Task: estimate the PBE0-D3(BJ)/SMD//B3LYP-D4 result for the wet-etch step in which H3PO4 in water breaks the Ge-O bond of the GeO2 cluster model Ge(OGeH3)2(OH)-OGeH3 (3 extra explicit H2O, [etchant] = 1 M, associative pathway) (remark: this method missed its lab check).
Answer: G(product complex) − G(separated reactants) at 25 °C 9.3 kJ mol⁻¹

Q: What does LC-ωPBE-D3(BJ)/SMD//B3LYP-D4 give for the aqueous cleavage of the Si-Si bond of SiH(OH)2-SiH3 (a cluster model of silicon) by water (helped by NH3) (3 further explicit waters, etchant at 1 mol/L, associative path) (remark: this method missed its lab check)?
A: The G(product complex) − G(separated reactants) at 25 °C is -96.4 kJ mol⁻¹.